First-principles data

Compound; Symmetry; Case; Method; Result; experiment
Ni4Bi13I6 (nickel bismuth iodide); No. 10; -; r2SCAN+rVV10; "density 8.08 g/cm³; energy above competing phases 27 meV/atom; cohesive energy 2.83 eV/atom; states at Fermi level 0.25 per eV per atom"; -
Pd-Hg-Pb compound PdHgPb; No. 216; compare: mixture; PBE; "volume in PBE 24.58 Å³ per atom; formation energy in PBE -0.149 eV per atom"; -
KNa2As (potassium sodium arsenide); No. 225; -; r2SCAN; calculated Kane energy of the transition across the least direct gap 8.34 eV; -
KLuZnPo3; No. 63; -; r2SCAN+rVV10; magnetic moment 0.00 μB/atom; -
InGa3Se3S; P3m1; -; r2SCAN; "calculated Kane energy of the transition across the least direct gap 3.05 eV; calculated height of the onset of absorption above the band gap 0.54 eV"; -
scheelite-type silver perrhenate; -; -; r2SCAN+rVV10; "density 7.36 g/cm³; energy above competing phases -151 meV/atom; cohesive energy 5.19 eV/atom"; density = 7.05 g/cm³ (298 K)
ZnGeSbP; No. 17; -; r2SCAN+rVV10; "density 5.13 g/cm³; energy above competing phases 37 meV/atom; cohesive energy 3.15 eV/atom"; -
Ti3O4F4; No. 6; -; r2SCAN; volume 13.3 Å³/atom; -